According to r2SCAN+rVV10, trigonal Mo2SeS3 [P3m1] has an energy separation between the two highest valence bands of 0.44 eV.
According to r2SCAN+rVV10, monoclinic AgRbCsAs [P2_1/m] has an energy separation between the two highest valence bands of 0.36 eV.